Computed values

Cd3(TeO3)2Br2 in C2/m, #12 / r²SCAN+rVV10 / closest Te–O contact distance 1.85 Å / closest Cd–O contact distance 2.22 Å / closest Cd–Br contact distance 2.77 Å
Nb4GaSnC2 in P-6m2, #187, 119Sn Mössbauer spectrum / DFT (r2SCAN) / Sn isomer shift relative to CaSnO3 or SnO2 1.94 mm/s / ΔEQ(Sn) 2.11 mm/s / EFG Vzz (Sn) -25.4 ×10²¹ V/m² / Sn quadrupolar asymmetry parameter ηQ 0.00
ZnTiV(PO4)3 in Cc / r²SCAN+U / closest P–O contact distance 1.49 Å / closest Ti–O contact distance 1.87 Å / closest V–O contact distance 1.92 Å / closest Zn–O contact distance 2.12 Å
Nb4WSe10 in R3m, #160 / r²SCAN+rVV10 / stiffness coefficient c11 158 GPa / stiffness coefficient c12 52.4 GPa / stiffness coefficient c13 10.9 GPa / stiffness coefficient c33 45.6 GPa / stiffness coefficient c44 12.2 GPa / stiffness coefficient c14 -3.1 GPa
kukharenkoite-(La) (Ba2La(CO3)3F) / DFT (r2SCAN) / K/μ 2.16 / longitudinal sound velocity 4.96 km/s / shear sound velocity 2.65 km/s / mean sound velocity vm 2.96 km/s / Debye characteristic temperature 369 K / lower limit of lattice thermal conductivity 1.0 W/(m·K)
Ta6MnFe5 in Immm, #71 / r²SCAN+SOC / Mn orbital moment for magnetization along the b axis 0.004 Bohr magnetons / orbital contribution to the Mn magnetic moment with spins oriented along the c axis 0.011 Bohr magnetons
Zr2TcPd in Fm-3m, #225 / DFT (r2SCAN) / volume-specific absorption cross-section σ_abs/V of a small sphere in H₂O (400–700 nm) 14 μm²/μm³ / volume-specific absorption cross-section σ_abs/V of a small sphere in H₂O (700–1350 nm) 4.4 μm²/μm³
CaSn2Se3 in P-3m1, #164 / hybrid DFT (HSE06) / theoretical minimum vertical gap between the valence and conduction bands 0.66 eV / theoretical SOC-corrected band gap 0.60 eV / theoretical smallest direct gap including spin–orbit coupling (SOC) 0.60 eV
Ca3Ga11 in Immm / DFT (r2SCAN) / NN Ga–Ga separation 2.52 Å / closest Ca–Ga contact distance 3.13 Å
IrCdTlH6 in P312, #149 / DFT (r2SCAN) / atomic volume 13 A^3/atom
LaCuAl3 in I-4m2, #119 / DFT (r2SCAN) / number of 5d electrons per lanthanum atom in filled states 2.3 / centre of gravity of the occupied La 5d states with respect to the Fermi energy -2.02 eV / number of 4f electrons per lanthanum atom in filled states 0.1 / centre of gravity of the occupied La 4f states with respect to the Fermi energy -1.64 eV / number of 3d electrons per copper atom in filled states 9.7 / centre of gravity of the occupied Cu 3d states with respect to the Fermi energy -3.16 eV
Ag2CmO4 in C2/c, #15 / DFT (r2SCAN) / M_tot 6 μB per formula unit / μ0M 0.76 T
Y3Fe7Cu2 in R-3m / DFT (r2SCAN) / E_form 0.0 eV per atom
SrRhGa in P4/nmm, #129 / DFT (r2SCAN) / reflectivity at 450 nm 46 % / reflectivity at 550 nm 47 % / reflectivity at 633 nm 56 % / reflectivity at 650 nm 57 %
ZnAu2F8 in C2/m, #12 / r²SCAN+rVV10 / linear pressure coefficient of Eg -55.8 meV/GPa / theoretical change in band gap per unit volumetric strain 2.25 eV / theoretical direct band gap deformation potential ∂Eg,dir/∂ln V 2.29 eV / bulk modulus 40.3 GPa
CaLaMg in P4/nmm, #129 / DFT (r2SCAN) / Drude plasma energy ħΩ_p 3.06 eV / Fermi velocity vF (rms) 3.93 ×10⁵ m/s / ρ0 × λ 22.2 ×10⁻¹⁶ Ω m² / plasma frequency along the direction where it is lowest 3.04 eV / highest plasma frequency ωp in any direction 3.08 eV / figure of merit ρλ along the optimal transport axis 22.1 ×10⁻¹⁶ Ω m²